DFT results

MoSi2 (space group P6222), cleavage on the (10-11) plane, C40 structure, a cut that shares one atomic plane's atoms between the two sides, with Si outermost on both sides by r²SCAN (remark: treated as a metal, though r2SCAN gives it a small gap) => longitudinal elastic stiffness along the plane's normal 443 GPa